Simulation summary

NiAs-type MoN | r2SCAN | lowest optical phonon at the zone centre (negative if imaginary): 148.9 cm⁻¹
cubic AlN (Fm-3m, cubic), -1% uniaxial deformation along [111] | MEAM (force field) | lowest optical phonon at the zone centre (negative if imaginary): 456.8 cm⁻¹
C, 2D form, biaxially strained in plane by +2.4% | AIREBO (force field) | lowest optical phonon at the zone centre (negative if imaginary): 511.8 cm⁻¹
trigonal Ge7C (P3m1, trigonal) | GFN1-xTB (tight binding) | lowest optical phonon at the zone centre (negative if imaginary): 23.52 cm⁻¹
FeCoNi (Imm2) | EAM (force field) | lowest optical phonon at the zone centre (negative if imaginary): 155.1 cm⁻¹
trigonal HgO (P3_221, trigonal) | PBE+D3(BJ) | lowest optical phonon at the zone centre (negative if imaginary): 37.76 cm⁻¹ | mean electronic relative permittivity: 6.172 | long-wavelength refractive index (mean over directions): 2.484 [observed: HgO (yellow, Pnma): refractive index 2.37]
rhombohedral SrCaTe2 (R-3m, rhombohedral) | LDA | lowest optical phonon at the zone centre (negative if imaginary): 91.69 cm⁻¹ | mean electronic relative permittivity: 6.777 | long-wavelength refractive index (mean over directions): 2.603 | birefringence (extraordinary less ordinary index): 0.006
tetragonal MgAlCH (P4/mmm, tetragonal), -0.75% uniaxial deformation along [110] | RPBE | lowest optical phonon at the zone centre (negative if imaginary): 191.8 cm⁻¹
monoclinic ReTaAs3 (Cm, monoclinic) | SevenNet-l3i5 (machine-learned potential) | lowest optical phonon at the zone centre (negative if imaginary): 66.32 cm⁻¹
trigonal Ag2ClBr (P3m1, trigonal) | optB88-vdW | lowest optical phonon at the zone centre (negative if imaginary): 20.74 cm⁻¹
trigonal Rh2CuAl2 (P3m1, trigonal) | MACE-MPA-0 (machine-learned potential) | lowest optical phonon at the zone centre (negative if imaginary): 126.3 cm⁻¹
Hg2Zn2S3Se (P3m1) | r2SCAN | lowest optical phonon at the zone centre (negative if imaginary): 21.20 cm⁻¹
L12 La3In (Pm-3m) | PBEsol | lowest optical phonon at the zone centre (negative if imaginary): 45.47 cm⁻¹
trigonal S (P3_121, trigonal) | PW91 (remark: doubtful: it relaxed to a cell whose proportions differ from the given one's by over 8%) | lowest optical phonon at the zone centre (negative if imaginary): 95.90 cm⁻¹
CuBiSCl2 (Cmcm), -3% uniaxial strain along [010] | MACE-MPA-0 (machine-learned potential) | lowest optical phonon at the zone centre (negative if imaginary): -46.55 cm⁻¹
NiCuAl5 (R3m) | PET-OMat-S (machine-learned potential) | lowest optical phonon at the zone centre (negative if imaginary): 51.28 cm⁻¹
tetragonal LiBeAs (P4/nmm, tetragonal), +1% uniaxial deformation along [100] | LDA | lowest optical phonon at the zone centre (negative if imaginary): 114.3 cm⁻¹
rhombohedral PbSi4C5 (R3m, rhombohedral) | PET-OMat-S (machine-learned potential) | lowest optical phonon at the zone centre (negative if imaginary): 73.34 cm⁻¹
orthorhombic CrTaO2S2 (Cmmm, orthorhombic) | MACE-MPA-0 (machine-learned potential) | lowest optical phonon at the zone centre (negative if imaginary): 61.94 cm⁻¹
hexagonal ZrBi (P6_3/mmc, hexagonal) | PBEsol | lowest optical phonon at the zone centre (negative if imaginary): 66.95 cm⁻¹
tetragonal BaPd2Bi2 (P4/mmm, tetragonal) | PET-OMat-S (machine-learned potential) | lowest optical phonon at the zone centre (negative if imaginary): 11.85 cm⁻¹
monoclinic Li4Sb3Br3 (Cm, monoclinic) | PET-OMAD-S (machine-learned potential) | lowest optical phonon at the zone centre (negative if imaginary): -84.03 cm⁻¹
trigonal GeSi2 (P-3m1, trigonal) | PBEsol | lowest optical phonon at the zone centre (negative if imaginary): 71.28 cm⁻¹
HfSSe (P3m1) | PBE+D3(BJ) | lowest optical phonon at the zone centre (negative if imaginary): 108.2 cm⁻¹
orthorhombic InAlPAs (Pmm2, orthorhombic) | PET-MAD-S 1.6 (machine-learned potential) | lowest optical phonon at the zone centre (negative if imaginary): 83.48 cm⁻¹
monoclinic HfNbNO3 (P2_1, monoclinic) | PBEsol | lowest optical phonon at the zone centre (negative if imaginary): 126.2 cm⁻¹ | mean electronic relative permittivity: 7.139 | long-wavelength refractive index (mean over directions): 2.672
Cu2InScO4 (P-3m1), on the lattice of Cu2InAlO4 | PBEsol | lowest optical phonon at the zone centre (negative if imaginary): 26.39 cm⁻¹
cubic In4AsN3 (P-43m, cubic), +0.75% uniaxial deformation along [111] | PET-MAD-S 1.6 (machine-learned potential) | lowest optical phonon at the zone centre (negative if imaginary): 89.88 cm⁻¹
2H-CuAlO2 (P63/mmc), -1.2% biaxial strain in the (0001) plane | PBE | lowest optical phonon at the zone centre (negative if imaginary): 76.21 cm⁻¹
monoclinic TaNbAl6 (C2/m, monoclinic) | PET-OMat-S (machine-learned potential) | lowest optical phonon at the zone centre (negative if imaginary): 133.9 cm⁻¹
tetragonal MgZnO2 (I-42d, tetragonal), (100) biaxial strain, ε = +0.5% | PBEsol | lowest optical phonon at the zone centre (negative if imaginary): 148.0 cm⁻¹ | mean electronic relative permittivity: 3.769 | long-wavelength refractive index (mean over directions): 1.941
cassiterite (SnO2), (110) biaxial strain, ε = +1.2% | PET-MAD-S 1.6 (machine-learned potential) | lowest optical phonon at the zone centre (negative if imaginary): 126.4 cm⁻¹